rev-vdW-DF2//r²SCAN+rVV10 gives initially bare anatase TiO2(001), after adsorbing 1.6 HCl per nm² (1.28 nm² cell) (remark: a rebuilt layer, which a real surface needn't reach; the starting surface has a lower form) a shift of the vacuum level from the unmodified surface (against the potential deep in the slab) of 0.86 eV.
rev-vdW-DF2//r²SCAN+rVV10 gives 1.5 nm⁻² HF adsorbed on β-Si<sub>3</sub>N<sub>4</sub>(10-10) with 4.5 nm⁻² NH<sub>2</sub> and 4.5 nm⁻² NH (1.32 nm² cell) a shift of the vacuum level from the unmodified surface (against the potential deep in the slab) of 0.18 eV.
HSE06//r²SCAN+rVV10 predicts that Ge(110) with top-site H termination (one H per top Ge atom) and 6.6 Cl per nm² substituted for H (1.36 nm² cell) (remark: r2SCAN+rVV10 missed its lab check on level shifts) has a shift of the vacuum level from the unmodified surface (against the potential deep in the slab) of 1.64 eV.
rev-vdW-DF2//r²SCAN+rVV10 predicts that 3/4-ML F-covered GaN(0001) (ML = one F per top Ga) after uptake of 1.0 HF per nm² (1.05 nm² cell) (remark: the polar slab has an unscreened field) has a shift of the vacuum level from the unmodified surface (against the potential deep in the slab) of -0.62 eV.